compound	space group	system	method	remark	result
c-Si	-	interstitial carbon atom, +1 charge state with 1 unpaired e⁻	HSE	from a small supercell, whose images affect the defect strongly	shortest C–Si interatomic distance 1.76 Å; spring constant for stretching between carbon and the closest silicon atom 21.4 eV/Å²; C–Si distance (2nd to 3rd nearest Si atoms) 1.85 Å; C–Si stretching force constant for the 2nd to 3rd nearest Si atoms 12.9 eV/Å²
3C-SiC	F-43m	-	HSE	-	C–Si distance to the 4 nearest Si neighbors 1.88 Å; longitudinal force constant ΦL(C–Si) for the 4 Si atoms nearest to C 10.5 eV/Å²